| Formula | Space group | System | Method | Result |
|---|---|---|---|---|
| TiRh2Al8 | Immm | neutral Al vacancy (next to 8 Al, 2 Rh and 2 Ti), 33-atom cell, from the pure elements | DFT (PBEsol) | energy of formation 1.77 eV |
| Y<sub>4</sub>C<sub>2</sub>Te | - | film, in (11-20) orientation,, around 7 Å in thickness, indices relative to the ordered structure's axes, outermost Te exchanged for Se | DFT (PBEsol) | E<sub>vac</sub> − E<sub>F</sub> 2.79 eV |